Ti2Nb2C3 (C2/m) by r2SCAN -> λep⟨(ħω)²⟩ in r²SCAN, including any correction for spin–orbit coupling 671 meV², logarithmic average phonon frequency ω_log in r2SCAN, including any spin-orbit correction 32.9 meV, thermodynamic critical field μ₀H_c(T = 0 K) 0 mT
rhombohedral Sn4Sb3 (#166) by Eliashberg theory (on r2SCAN's linear response, with PBEsol's spin-orbit correction) -> λep⟨(ħω)²⟩ in r²SCAN, including any correction for spin–orbit coupling 56 meV², logarithmic average phonon frequency ω_log in r2SCAN, including any spin-orbit correction 9.3 meV
cubic Ti4Rh7Si6 (#229) by r2SCAN -> λep⟨(ħω)²⟩ in r²SCAN, including any correction for spin–orbit coupling 151 meV², electron-phonon-coupling-weighted log-average phonon energy 15.1 meV
C14 Laves phase KNa2 by r2SCAN -> λep⟨(ħω)²⟩ in r²SCAN, including any correction for spin–orbit coupling 20 meV², logarithmic average phonon frequency ω_log in r2SCAN, including any spin-orbit correction 9.0 meV
tetragonal NiZnAl4 (#141) by r2SCAN -> λep⟨(ħω)²⟩ in r²SCAN, including any correction for spin–orbit coupling 271 meV², logarithmic average phonon frequency ω_log in r2SCAN, including any spin-orbit correction 24.6 meV
tetragonal Y8InS4 (#87) by r2SCAN -> λep⟨(ħω)²⟩ in r²SCAN, including any correction for spin–orbit coupling 64 meV², logarithmic average phonon frequency ω_log in r2SCAN, including any spin-orbit correction 14.2 meV
cubic CaAcPt4 (#216) by Eliashberg theory (on r2SCAN's linear response, with PBEsol's spin-orbit correction) -> λep⟨(ħω)²⟩ in r²SCAN, including any correction for spin–orbit coupling 67 meV², logarithmic average phonon frequency ω_log in r2SCAN, including any spin-orbit correction 10.1 meV
cubic Cu7Ag (#225) by r2SCAN -> λep⟨(ħω)²⟩ in r²SCAN, including any correction for spin–orbit coupling 50 meV², electron-phonon-coupling-weighted log-average phonon energy 16.7 meV
Hf6CoBi2 (P-62m) by Eliashberg theory (on r2SCAN's linear response, with PBEsol's spin-orbit correction) -> λep⟨(ħω)²⟩ in r²SCAN, including any correction for spin–orbit coupling 89 meV², logarithmic average phonon frequency ω_log in r2SCAN, including any spin-orbit correction 9.1 meV
hexagonal TbPd2Cu3 (#191) by r2SCAN -> λep⟨(ħω)²⟩ in r²SCAN, including any correction for spin–orbit coupling 41 meV², logarithmic average phonon frequency ω_log in r2SCAN, including any spin-orbit correction 11.7 meV
trigonal CaAlGe2 (#164) by r2SCAN -> λep⟨(ħω)²⟩ in r²SCAN, including any correction for spin–orbit coupling 60 meV², logarithmic average phonon frequency ω_log in r2SCAN, including any spin-orbit correction 15.6 meV
trigonal Tb3P2Se (#164) by r2SCAN -> λep⟨(ħω)²⟩ in r²SCAN, including any correction for spin–orbit coupling 89 meV², logarithmic average phonon frequency ω_log in r2SCAN, including any spin-orbit correction 17.8 meV
CaCu6In6 (Immm) by r2SCAN -> λep⟨(ħω)²⟩ in r²SCAN, including any correction for spin–orbit coupling 63 meV², logarithmic average phonon frequency ω_log in r2SCAN, including any spin-orbit correction 12.4 meV, thermodynamic critical field μ₀H_c(T = 0 K) 0 mT
Y4CdIn3 (P4/mmm) by r2SCAN -> λep⟨(ħω)²⟩ in r²SCAN, including any correction for spin–orbit coupling 39 meV², logarithmic average phonon frequency ω_log in r2SCAN, including any spin-orbit correction 10.0 meV
tetragonal BaPdIn6 (#123) by r2SCAN -> λep⟨(ħω)²⟩ in r²SCAN, including any correction for spin–orbit coupling 45 meV², logarithmic average phonon frequency ω_log in r2SCAN, including any spin-orbit correction 8.7 meV
tetragonal TbCoGa5 (#123) by r2SCAN -> λep⟨(ħω)²⟩ in r²SCAN, including any correction for spin–orbit coupling 89 meV², logarithmic average phonon frequency ω_log in r2SCAN, including any spin-orbit correction 15.0 meV
cubic MoAl12 (#204) by r2SCAN -> λep⟨(ħω)²⟩ in r²SCAN, including any correction for spin–orbit coupling 264 meV², electron-phonon-coupling-weighted log-average phonon energy 25.8 meV
tetragonal SrMg4Sn2 (#136) by Eliashberg theory (on r2SCAN's linear response, with PBEsol's spin-orbit correction) -> λep⟨(ħω)²⟩ in r²SCAN, including any correction for spin–orbit coupling 145 meV², logarithmic average phonon frequency ω_log in r2SCAN, including any spin-orbit correction 12.4 meV
ScZrN (P-6m2) by r2SCAN -> λep⟨(ħω)²⟩ in r²SCAN, including any correction for spin–orbit coupling 157 meV², logarithmic average phonon frequency ω_log in r2SCAN, including any spin-orbit correction 12.5 meV